Within the relaxation of a second structure type (r2SCAN), rocksalt rubidium iodide is found to have a calculated change of the functional's gap to the zinc-blende form of -0.09 eV and a change of volume to the zinc-blende form of 40.8 %.